Within r²SCAN+rVV10//rev-vdW-DF2, the reaction Ru(dmpd)2* → Ru(CH3C(CH2)CHC(CH2)CH2)(dmpd)* + H* on Ru(10-15) precovered with 11.8 H per nm² (1.69 nm² cell, dmpd: 2,4-dimethylpentadienyl) (remark: the same calculation in rev-vdW-DF2 missed its lab check on clean surfaces' barriers; an adsorbed state may be short-lived) is found to have an intrinsic activation energy of the surface step, from the adsorbed reactant of 0.72 eV. the splitting of surface-bound Si2H6 into 2 surface-bound SiH3 fragments on molybdenum(110) with a pre-existing bromine coverage of 3.6 atoms per nm² (surface cell area 1.12 nm²) was studied in rev-vdW-DF2 (remark: this method missed its lab check on clean surfaces' barriers; an adsorbate has partly split; it may split as it lands; the barrier may be far too high, as the path may not begin at the reactant's lowest pose; only an estimate, as no saddle converged), where its intrinsic activation energy of the surface step, from the adsorbed reactant equals 0.42 eV.